Formula  Case  Theory  Length of the new Si-Si bond in the product [Å]  Length of the new H-Si bond in the product [Å]
clean Si(001)-2×1, strained by −3.0% in its plane  reaction Si2H6(g) → Si2H5* + H* (dissociative adsorption) at the two atoms of one dimer (bare Si and bare Si), 2.22 nm² cell  r2SCAN+rVV10  2.34  1.49